{"formula": "orthorhombic ScAu₃(100) surface", "sg": "Pmmn, #59", "case": "film 9.6 angstroms in thickness", "xc": "LDA", "E_vac − E_F [eV]": 4.82}
{"formula": "monoclinic Ga₃AlN₂As₂(010) surface", "sg": "Cm, #8", "case": "film 3.5 angstroms in thickness", "xc": "LDA", "EA [eV]": 3.30}